crystal, space group, case, theory, remark, result
Hf2CrSi2, C2/m, -, r2SCAN, -, DOS within ~0.2 eV of E_F 0.473 states/eV per atom; spin polarization near the Fermi level 0.00 %; largest atomic spin magnetic moment 1.763 Bohr magnetons
AlRuMo, P6̄m2, -, r2SCAN+rVV10, -, atomic volume 14.5 A^3/atom
BiNi₂SbO₈, Imm2, -, r2SCAN, -, net magnetic moment μ 0.17 μB per atom
TaNbAs2, Imm2, +1.2% biaxial strain in the (001) plane, vdW-DF2, -, "elastic strain energy 4.071 meV atom⁻¹; average in-plane normal stress (+ tensile, − compressive) 2.934 GPa"
RuO₄, C2/c, under 1 GPa pressure, DSH, -, calculated VBM–CBM gap 5.36 eV
Pd₅Ca, F4̄3m, keeping the SrPd₅ lattice, mBEEF, -, DOS within ~0.2 eV of E_F 0.678 states/eV per atom
ZrSnS2Se2, P-3m1, -, HSE06+D3, -, calculated minimum vertical band gap 2.011 eV
LiK₂Rb₃As₂, R3̄m, -, HSE06, -, atomic volume 34.7 A^3/atom
Al₈Ni₂Rh₄RuIr, Imm2, -, r2SCAN, -, a-axis lattice constant 5.918 Å; b lattice parameter 8.360 Å; lattice constant c 8.362 Å; mass per unit volume 8.334 g/cm^3; average distance from each atom to its closest neighbor 2.541 Å
Pd₆TiY₂, P6/mmm, -, mBEEF, -, spin polarization near the Fermi level 23.31 %
CdYCsCl₆, P312, -, PET-OMAD-S (machine-learned potential), -, bulk modulus B_0 13 GPa
Pt₃Ti₂S₆Se₄, P3m1, -, rev-vdW-DF2, -, formation energy -0.77 eV per atom
Sc₂Sr₃O₇, I4/mmm, biaxially strained by -0.75% in the (001) plane, PBEsol, -, atomic volume 14.1 A^3/atom
Ga7AlSe5S3, P3m1, -, r2SCAN+D3(BJ), -, calculated VBM–CBM gap 1.54 eV
MnTa₅, Cmmm, biaxially strained by -1.5% in the (001) plane, r2SCAN, -, a-axis lattice constant 4.550 Å; b lattice parameter 13.40 Å; lattice constant c 3.265 Å; mass per unit volume 16.00 g/cm^3; average distance from each atom to its closest neighbor 2.718 Å; d_min(Ta–first shell) 2.639 Å
Ga₄AuAg₂Sr, I4/mmm, +1.2% [001] uniaxial strain, r2SCAN, -, DOS within ~0.4 eV of E_F 0.377 states/eV per atom; uniaxial tensile stress (negative in compression) 0.402 GPa
FeB-type TiSi, Pnma, +1.2% shear strain between [001] and [100], r2SCAN, -, DOS within ~0.2 eV of E_F 0.279 states/eV per atom; elastic strain energy 0.688 meV atom⁻¹; τ_shear 1.237 GPa
SnGaPt₂Mg₄, P6̄m2, -, MACE-MPA-0 (machine-learned potential), without LO-TO splitting, top zone-centre optical mode 307 cm⁻¹
AlAg₇, Pmmm, -, PET-OMAD-S (machine-learned potential), -, G_VRH 37.13 GPa; E_Hill 100.3 GPa; Poisson's ratio ν_H in the Hill approximation 0.351; isotropic aggregate V_P 4.044 km/s; polycrystalline transverse sound velocity 1.940 km/s; Debye temperature derived from elastic moduli 255.3 K
Rb2GeBr2I2, I4/mmm, +2% biaxial strain in the (001) plane, LDA, -, "harmonic average of the effective mass of holes over crystal directions 0.161 m_e; elastic strain energy 4.453 meV atom⁻¹; average in-plane normal stress (+ tensile, − compressive) 0.995 GPa"
6R-TaSe₂, -, biaxially strained by +1% in the (0001) plane, r2SCAN+D3(BJ), -, "DOS within ~0.2 eV of E_F 0.614 states/eV per atom; elastic strain energy 2.739 meV atom⁻¹; average in-plane normal stress (+ tensile, − compressive) 1.944 GPa"
Ti2WRuN4, P-6m2, -, PBEsol, -, DOS within ~0.2 eV of E_F 0.512 states/eV per atom
Ag₂ZnC₂O₆, P3̄, -, r2SCAN, doubtful, harmonic average of the effective mass of holes over crystal directions 2.062 m_e
K5AgAs2, R-3m, -, PET-OMat-S+D3(BJ) (machine-learned potential), without LO-TO splitting, top zone-centre optical mode 208 cm⁻¹